First-principles data

P42/nmc tetragonal HfO2, Er on 6.25% of cation sites, compensating O vacancies on 1.56% of O sites, epitaxial constraint: polar phase (111), biaxial strain 0%, orientation of lowest energy for this phase, 1 SQS, Hf30Er2O63
functional: HSE06 on r²SCAN+rVV10 geometries
remark: the same calculation in r2SCAN+rVV10 missed its lab check; the tetragonal cell is distorted, and is tetragonal only on average
energy above the polar Pca2_1 film: 36.9 meV per formula unit

a-GaZnO (Ga:Zn = 5:1), O atom (bonded to 4 Ga; 2.76 Å from the defect) at interstitial H (charge +1; as a hydroxyl; nearest metals Ga at 2.3 Å, Ga at 2.4 Å, Ga at 2.5 Å, Ga at 2.6 Å and Ga at 3.4 Å)
functional: LAK on r²SCAN geometries
remark: such values missed their lab check; a learned potential made the glass; includes a lasting rearrangement of the glass
NQCC C_Q for ¹⁷O: 1.89 MHz

β-Si3N4(0001) surface with 6.0 OH and 6.0 NH groups per nm², N atom (in C16H40N4Ta, which has no bond to the surface; bonded to C and Ta) of reacted Ta(NtBu)(NEt2)3 (turned into C16H40N4Ta (with H from the slab, with no bond to the surface)), adsorbate coverage of 0.67 per nm²
functional: r²SCAN on r²SCAN+rVV10 geometries
remark: the surface is metastable, as it has a lower form; other products may be lower
ground-state partial charge on N from Bader analysis: -1.27 e
QTAIM charge of N in the presence of the core hole, including the hole's charge: -1.13 e
extra electrons in the adsorbate's Bader volumes with the core hole relative to the ground state (overestimate of charge transfer): 0.06

gaseous ScCp2(SiH3)⁻, doublet, anion of: bis(cyclopentadienyl)(silyl)scandium
functional: ωB97X-D3(BJ)
charge on the Sc atom from Hirshfeld population analysis (HPA): 0.21 e
least positive Hirshfeld charge on one cyclopentadienyl ligand: -0.38 e
most positive Hirshfeld charge on one cyclopentadienyl ligand: -0.37 e
Hirshfeld charge on SiH3: -0.46 e
Hirshfeld spin population on the Sc atom: 0.72
Hirshfeld spin population on each cyclopentadienyl ligand: 0.13

O3(ads) → O2(ads) + O(ads) on Rh(111) at a CO precoverage of 9.9 nm⁻², supercell area of 1.01 nm²
functional: harmonic transition-state theory on RPBE//rev-vdW-DF2
remark: it may split as it lands
log10 of the rate constant of the forward reaction in s⁻¹ at 200 °C: 13.0
log10 of the rate constant of the forward reaction in s⁻¹ at 300 °C: 13.1
log10 of the rate constant of the forward reaction in s⁻¹ at 400 °C: 13.1

gaseous Nb(NMe2)2, name: bis(dimethylamido)niobium
functional: binary-encounter-Bethe (BEB) theory on G0W0 levels//ωB97X-D3(BJ)
remark: not checked against measurements
total electron-impact ionization cross section Q_ion(8 eV): 1.03 Å²
total electron-impact ionization cross section Q_ion(10 eV): 2.62 Å²
total electron-impact ionization cross section Q_ion(12 eV): 4.30 Å²
total electron-impact ionization cross section Q_ion(15 eV): 6.98 Å²
total electron-impact ionization cross section Q_ion(20 eV): 12.2 Å²
total electron-impact ionization cross section Q_ion(30 eV): 19.1 Å²

cubic In2O3, Ga_{In}–F_{i} complex, lowest-energy configuration for each charge state
functional: r2SCAN
remark: the supercell may bias an open shell's anisotropy; not checked against measurements
min. slope of formation energy vs. (001) biaxial tensile strain across orientational variants of the defect, charge 0: -18 meV/%
(dE_f/dε_∥)_max over orientations, (001) biaxial strain, tension positive, q = 0: 29 meV/%
strain derivative of the defect formation energy for uniaxial stress along [110] (tensile strain positive), charge state 0, minimum over defect orientations: -56 meV/%
dE_f/dε for uniaxial stress ∥ [110] (ε > 0 in tension, q = 0, max. over orientations): 44 meV/%

aqueous cleavage of the Si-H bond of Si(OH)-H on an edge of a ten-atom cage cut from silicon and capped with H, as on a (100) face (a cluster model of silicon) by F⁻ with NH4⁺, associative route in 1 M pre-associated etchant with 3 extra explicit solvent waters
functional: PBE0-D3(BJ)/SMD//B3LYP-D4
remark: this method missed its lab check
Gibbs free energy barrier at 25 °C (largest rise from the reactants or any preceding minimum): 67.9 kJ mol⁻¹
decadic logarithm of the Eyring–Polanyi rate per bond in s⁻¹ at 25 °C with the pre-formed etchant complex at 1 mol dm⁻³: 0.9